| Formula | Space group | Case | Theory | Remark | Result |
|---|---|---|---|---|---|
| ScPtCuSn | F-43m, No. 216 | - | HSE06 | - | D(E) averaged from about 0.2 eV below to about 0.2 eV above E_F 0.217 states/eV per atom; mean carrier speed at the Fermi energy 6.233 10⁵ m/s |
| In2LaPt | Cmcm, No. 63 | - | BEEF-vdW | - | V/N 24.6 Å3/atom |
| MgYIr4 | F-43m, No. 216 | - | PBEsol | - | compression modulus 216 GPa |
| WSnS2Se2 | R3m, No. 160 | under 4.5 GPa | rev-vdW-DF2 | - | V/N 19.8 Å3/atom |
| C10H6S2 | P-1, No. 2 | under 0.5 GPa | HSE06+D3 | - | m_e* 1.43 m_e |
| MnFe2Al | P4/mmm, No. 123 | at the lattice parameters of MnFe2Ga | PBEsol | - | D(E) averaged from about 0.2 eV below to about 0.2 eV above E_F 0.856 states/eV per atom; mean carrier speed at the Fermi energy 2.833 10⁵ m/s; spin polarization near the Fermi level 10.20 %; maximum spin magnetic moment on a single atom 2.139 Bohr magnetons; magnetocrystalline anisotropy energy (MAE, easy axis positive) -0.016 meV atom⁻¹; magnetocrystalline anisotropy energy density (positive for an easy axis) -0.218 MJ/m³ |
| InGa6Sb7 | R3, No. 146 | - | LDA | doubtful: it includes the strain energy of another functional's geometry | ΔH_f -0.12 eV atom⁻¹ |
| TiW2NiSi4 | Pm, No. 6 | - | PET-OMat-S (machine-learned potential) | doubtful: it relaxed to a cell whose proportions differ from the given one's by over 8% | compression modulus 186 GPa |
| TaNbV2O6 | R3, No. 146 | spin polarisation off | HSE06 | - | computed electronic band gap 0.00 eV |
| ordered GeSe0.5Te0.5 | - | sheet, ε_xx = +3%, other strain components zero, x ∥ shortest lattice vector | GW (G₀W₀@r²SCAN) | - | computed electronic band gap 1.19 eV |
| K4Ta3NbO12 | Im-3m, No. 229 | (111) biaxial strain, ε = -1% | HSE06 | - | lattice parameter a 7.940 Å; density ρ 6.531 g/cc; average nearest-neighbor distance ⟨d_NN⟩ 2.145 Å; shortest O–X distance (X in the first shell) 1.982 Å; maximum first-shell bond length around oxygen 1.988 Å; ε_zz (z normal to the (111) plane) 0.788 % |
| Sr2Bi2O7 | C2/m | - | r2SCAN | - | onset energy of strong light absorption (abs. coeff. 10/μm) 2.225 eV; 589 nm reflectivity 18.36 %; refractive index at 589 nm 2.440; optical extinction coefficient at a wavelength of 589 nm 0.347; refractive index at 193 nm 1.565; optical extinction coefficient at a wavelength of 193 nm 0.354 |
| YCo2As2 | I4/mmm, No. 139 | - | HSE06 | - | magnetic moment 0.37 μB/atom |
| Rh4AuMg3 | I41/amd, No. 141 | under 10 GPa | r²SCAN+rVV10 | - | D(E) averaged from about 0.4 eV below to about 0.4 eV above E_F 0.750 states/eV per atom |
| La3Cu | Pnma | - | PBEsol | - | D(E) averaged from about 0.4 eV below to about 0.4 eV above E_F 1.273 states/eV per atom |
| Ac2CrAlO6 | P4/mmm, No. 123 | - | HSE06 | not the ground state | lattice parameter a 5.489 Å; lattice parameter c 3.901 Å; density ρ 8.885 g/cc; average nearest-neighbor distance ⟨d_NN⟩ 2.086 Å |